{"compound": "MoPtO₅", "space_group": "P1̄, triclinic", "method": "r2SCAN+rVV10", "density [g/cm³]": 7.74, "energy above competing phases [meV/atom]": 24, "cohesive energy [eV/atom]": 5.23}
{"compound": "NiVO₅As", "space_group": "Pnma, orthorhombic", "method": "r2SCAN+U", "largest atomic moment [μB]": 1.69, "magnetisation [T]": 0.00, "lead of parallel spins over the best other order [meV per magnetic atom]": -5}
{"compound": "MgAl2GeO6", "space_group": "P21/c", "method": "DFT-r2SCAN", "volume [Å³ per atom]": 10.1}
{"compound": "Sc₂MgO₄", "space_group": "Fd3̄m, cubic", "method": "DFT-HSE06", "computed band gap [eV]": 5.73}
{"compound": "MnGeO₄", "space_group": "I4₁md, tetragonal", "method": "DFT-HSE06", "computed band gap [eV]": 2.51}
{"compound": "BiVZr₂", "space_group": "I4/mcm, tetragonal", "method": "DFT-r2SCAN", "density [g/cm³]": 8.43, "energy above competing phases [meV/atom]": 28, "cohesive energy [eV/atom]": 4.87, "states at Fermi level [per eV per atom]": 0.86}
{"compound": "Mg5CrAs4", "space_group": "P21/c", "method": "r2SCAN+rVV10", "formation energy [eV per atom]": -0.60}
{"compound": "PbSr₂", "space_group": "Pnma, orthorhombic", "method": "DFT-r2SCAN", "formation energy [eV per atom]": -0.72}
{"compound": "WTaLiN₄", "space_group": "P1̄, triclinic", "method": "DFT-r2SCAN", "volume [Å³ per atom]": 12.6}
{"compound": "Pd₅MgP₄", "space_group": "P4/mbm, tetragonal", "method": "r2SCAN+rVV10", "formation energy [eV per atom]": -0.53}
{"compound": "Ir₂CoMn", "space_group": "P6₃/mmc, hexagonal", "method": "DFT-r2SCAN", "formation energy [eV per atom]": -0.11}
{"compound": "BiYSr₂Se₅", "space_group": "C2/m, monoclinic", "method": "r2SCAN+rVV10", "density [g/cm³]": 5.18, "energy above competing phases [meV/atom]": 28, "cohesive energy [eV/atom]": 4.48}
{"compound": "Ca₄SiO₂", "space_group": "P4mm, tetragonal", "method": "DFT-r2SCAN", "remark": "the magnetic order is undecided", "largest atomic moment [μB]": 0.21, "magnetisation [T]": 0.01, "size of the spin polarisation at Fermi level [%]": 22}
{"compound": "Mn23B6", "space_group": "Fm-3m", "method": "DFT-r2SCAN", "formation energy [eV per atom]": -0.15}
{"compound": "Y5Ge", "space_group": "Pnma", "method": "DFT-r2SCAN", "volume [Å³ per atom]": 30.7}
{"compound": "GeS", "space_group": "P6₃mc, hexagonal", "system": "(202̄1) surface plane", "method": "DFT-r2SCAN", "surface energy [J/m²]": 0.24}
{"compound": "Mg2HgO3", "space_group": "P-3m1", "method": "r2SCAN+rVV10", "density [g/cm³]": 6.96, "energy above competing phases [meV/atom]": 197, "cohesive energy [eV/atom]": 4.12}
{"compound": "Rb6As2TeSe3S4", "space_group": "Cm", "system": "(11-1) surface", "method": "DFT-r2SCAN", "surface energy [J/m²]": 0.22}
{"compound": "β′-ZnCu", "method": "DFT-r2SCAN", "shear modulus [GPa]": 40.1, "Young's modulus [GPa]": 110, "observed": "shear modulus = 36.9 GPa (298 K, Hill average of single-crystal elastic constants, ultrasonic); ZnCu (bcc): Young's modulus = 98.067 GPa (polycrystal)"}
{"compound": "V₃Sb₂", "space_group": "Pna2₁, orthorhombic", "method": "r2SCAN+rVV10", "formation energy [eV per atom]": -0.24}
{"compound": "SnZnCu₂O₄", "space_group": "I4̄2m, tetragonal", "method": "r2SCAN+rVV10", "net magnetic moment [μB per atom]": 0.00}
{"compound": "Al₂Mn₅Si₃", "space_group": "Pmmm, orthorhombic", "method": "DFT-r2SCAN", "net magnetic moment [μB per atom]": 0.00}
{"compound": "Mg2Mn2GeSi", "space_group": "P4mm", "method": "DFT-r2SCAN", "largest atomic moment [μB]": 3.44, "magnetisation [T]": 0.00, "size of the spin polarisation at Fermi level [%]": 0.00, "lead of parallel spins over the best other order [meV per magnetic atom]": -117}
{"compound": "Hf3PtC2", "space_group": "P63/mmc", "method": "DFT-r2SCAN", "density [g/cm³]": 14.26, "energy above competing phases [meV/atom]": 114, "cohesive energy [eV/atom]": 7.68, "states at Fermi level [per eV per atom]": 0.31}
{"compound": "Rh₉Zr₂Sc₅Y₄B₁₆", "space_group": "P6/mmm, hexagonal", "system": "temperature: 1600", "method": "PET-MAD, by classical dynamics", "mean linear thermal expansion from 300 K to 1600 K in dynamics under a universal potential [10⁻⁶/K]": 9.4}
{"compound": "CdLi₂Ge", "space_group": "F4̄3m, cubic", "system": "element: Li", "method": "DFT-r2SCAN", "mean screening shift of Li 1s [eV]": 0.40}
{"compound": "K₂NiC₂₅NPF₁₀", "space_group": "P1, triclinic", "method": "DFT-HSE06", "computed band gap [eV]": 0.33}
{"compound": "NiTi₅N", "space_group": "Cmc2₁, orthorhombic", "method": "DFT-r2SCAN", "remark": "the magnetic order is undecided", "largest atomic moment [μB]": 0.13, "magnetisation [T]": 0.07, "size of the spin polarisation at Fermi level [%]": 11, "lead of parallel spins over the best other order [meV per magnetic atom]": 3}
{"compound": "SiTe2Se2", "space_group": "P1", "method": "r2SCAN+rVV10", "formation energy [eV per atom]": -0.07}
{"compound": "Y₂Ge₃N₄", "space_group": "I4/mmm, tetragonal", "method": "DFT-r2SCAN", "formation energy [eV per atom]": -0.63}
{"compound": "MoMgNa₂O₄", "space_group": "Pmn2₁, orthorhombic", "method": "r2SCAN+U", "density [g/cm³]": 3.72, "energy above competing phases [meV/atom]": 104}
{"compound": "WBaF₈", "space_group": "P4/nmm, tetragonal", "method": "DFT-r2SCAN", "density [g/cm³]": 6.04, "energy above competing phases [meV/atom]": -45, "cohesive energy [eV/atom]": 5.03}